First-principles data

Calculations on Hf₂NbAl (Cmcm, No. 63) (under uniaxial strain of -3% in the [001] direction) with HSE06 hybrid DFT yield a density of electronic states g(E) within roughly 0.2 eV on either side of the Fermi level of 0.627 states/eV per atom, a strain energy E_s of 10.08 meV per atom and a longitudinal stress in uniaxial tension (+) or compression (−) of -5.028 GPa.

Calculations on ZrFe₄Al₈ (I4/mmm, No. 139) (at p = 5 GPa) with r2SCAN meta-GGA yield a net spin moment of 0.46 μ_B/atom.